Simulation summary

At the r²SCAN+U level, Ni$_3$SiO$_5$ (P2$_1$/m) shows a formation enthalpy of -1.87 eV/atom. According to r²SCAN+rVV10, MnRu$_2$Se$_5$ (P2$_1$) has a total magnetic moment per atom of 0.00 Bohr magnetons per atom. According to DFT-r2SCAN, a Sc$_2$FeRh(110) slab (Fm$\bar{3}$m) has a surface energy per unit area of 1.63 J/m^2. At the r²SCAN+rVV10 level, AgBiRuO4 (Pnma) shows a volume of 13.0 Å^3/atom. At the DFT-r2SCAN level, Sc$_2$B$_3$N$_5$ (P2$_1$) shows a formation enthalpy of -1.65 eV/atom. According to r²SCAN+rVV10, Hg5GaP2O (Pna21) has a crystal density of 9.56 g/cm3, an E$_{hull}$ (compound itself excluded from the hull) of 90 meV per atom, a cohesion energy of 2.24 eV/atom and a density of states at the Fermi energy of 0.04 per eV per atom. According to a photovoltaic cell's simulation (drift-diffusion, with HSE06's gap and AMSET on r²SCAN's bands), Ba$_3$CdZnSc$_2$As$_2$O$_5$ (I$\bar{4}$m2) (light: sun, lifetime: 1, gap: HSE06, bands: semilocal) has a solar-to-electric conversion efficiency of 6.2 %, an open-circuit voltage (V$_{OC}$) in sunlight of 0.69 V, a short-circuit responsivity under the solar spectrum of 143 mA/W and a fill factor (FF) under sunlight of 64 %. According to DFT-r2SCAN, HfMnZn$_2$ (Pmn2$_1$) has a crystal density of 9.57 g/cm3, an E$_{hull}$ (compound itself excluded from the hull) of 4 meV per atom, a cohesion energy of 3.36 eV/atom and a density of states at the Fermi energy of 0.46 per eV per atom. According to derived from the RPA on formation and cohesion (on r²SCAN's orbitals), Ni3Ti-type ZrPt$_3$ has a −ΔH$_f$ per unit mass (RPA) of 0.634 kJ/g. At the DFT-r2SCAN level, a Ni$_2$BeSi(100) slab (P2$_1$) (without spin polarization) shows an electron work function of 4.65 eV. At the r²SCAN+U level, InVO$_3$ (P$\bar{1}$) shows a volume of 11.8 Å^3/atom. According to DFT-PBEsol, MnRu$_2$ (Cmcm) has a volume of 12.4 Å^3/atom. At the an optimally tuned hybrid (PBE-based) level, BaHfSe$_3$ (Pnma) shows a tuned SR EXX fraction of 34.9 % and a quadratic spread of the Wannier function used to tune the functional of 2.90 Å². At the DFT-r2SCAN level, the (10-10) surface of Co3Ru (P-6m2) shows a surface energy per unit area of 2.26 J/m^2. At the DFT-r2SCAN level, SrY$_2$BiSe$_6$ (P$\bar{1}$) shows a volume of 30.9 Å^3/atom. According to r²SCAN+rVV10, WAsO$_4$ (P$\bar{1}$) has a crystal density of 5.98 g/cm3, an E$_{hull}$ (compound itself excluded from the hull) of 42 meV per atom, a cohesion energy of 5.68 eV/atom and a density of states at the Fermi energy of 0.06 per eV per atom.